Calculated properties

InGaSe2 (Pm), sheet, 1 layer
functional: PBE+D3(BJ)
cleaving energy: 0.3 J/m^2

L10 CuNi(110) surface, 7.0-Å-thick slab
functional: MACE-MPA-0 (machine-learned potential)
specific surface energy: 1.8 J/m^2

monoclinic ordered In₀.₅Ga₀.₃₇₅Al₀.₁₂₅N (Pm), Sn at the Ga position (site 3 of 3), 1/6 substitution
functional: PBE+D3(BJ)
calculated largest energy gap near the Fermi level: 0.377 eV
calculated energy gap between occupied and unoccupied states: 0.000 eV

cubic W(111) surface (Im3̄m), 5.5-Å-thick slab
functional: EAM (force field)
specific surface energy: 2.9 J/m^2
experimental value: W (bcc, Im-3m): mean surface energy 2.8 J/m²